When Cd2Cl6Sr (Pbcn) is calculated with DFT (r2SCAN), the shear modulus μ is 14 GPa and the E-modulus is 36 GPa.
We ran r2SCAN+rVV10 on the O6Sc3Y (111) surface (Ia-3) and found that its ionization energy (IE) calculated with a semilocal XC functional is 6.47 eV and its electron affinity Eea calculated with a semilocal XC functional is 2.30 eV.
We ran r2SCAN+rVV10 on the N11Pr3Si6 (100) surface (P4bm) (remark: 4f levels left out) and found that its ionization energy (IE) calculated with a semilocal XC functional is 4.84 eV and its electron affinity Eea calculated with a semilocal XC functional is 1.52 eV.
When the (100) surface of NbIr (Pmma) is calculated with the study of adsorption in BEEF-vdW (on RPBE's structures), the standard deviation of the hydrogen adsorption energy over the BEEF-vdW ensemble is 0.10 eV.
When Li3V5O8 (R-3m) is calculated with hybrid DFT (HSE06), the calculated smallest direct gap is 1.13 eV.
We ran r2SCAN+rVV10 on the AsTa3Te3 (12-31) surface (P63/m) and found that its surface energy is 0.9 J/m2.
We ran DFT (r2SCAN) on DyCuOSe (P4/nmm) and found that its cell volume per atom is 16 Å³ per atom.
We ran DFT (r2SCAN) on Pt15Se16V (Fmm2) (remark: the magnetic order is undecided) and found that its largest atomic magnetic moment is 2.39 Bohr magnetons, its μ_0M_s is 0.05 T and its energy gain of the FM state over the most stable alternative spin configuration is 0.0 meV per magnetic atom.
We ran DFT (PBEsol) on O16PtZn15 (Cm) and found that its ΔHf is -1.3 eV/atom.
When Ruddlesden-Popper FeO4Sr2 is calculated with r2SCAN+U, the cell volume per atom is 13 Å³ per atom.
When Ag2O6TeZn2 (C2/m) is calculated with DFT (r2SCAN), the calculated density is 6.18 g/cc, the decomposition energy ΔEd (compound minus competing phases) is 30 meV atom⁻¹ and the energy of cohesion is 3.60 eV/atom.
When LaN2Sr (C2/m) is calculated with hybrid DFT (HSE06), the magnetic moment per atom is 0.0 μ_B/atom.
When BeHgS2 (I-42d) is calculated with DFT (r2SCAN), the shear modulus μ is 35 GPa and the E-modulus is 91 GPa.
We ran DFT (r2SCAN) on AgCuS (silver copper sulfide) (Cmcm) and found that its shear modulus μ is 16 GPa and its E-modulus is 45 GPa.
We ran RPBE on the Cu2TaTi (001) surface (P4/nmm) (slab: large) and found that its hydrogen adsorption energy calculated with the RPBE functional is 0.10 eV, its OH adsorption energy using the revised PBE functional of Hammer, Hansen and Nørskov is -0.034 eV and its ΔE_H* − ΔE_OH* from RPBE is 0.14 eV.
We ran DFT (r2SCAN) on the (105) surface of MgTi4Co5 (P4/mmm) and found that its surface energy is 2.2 J/m2.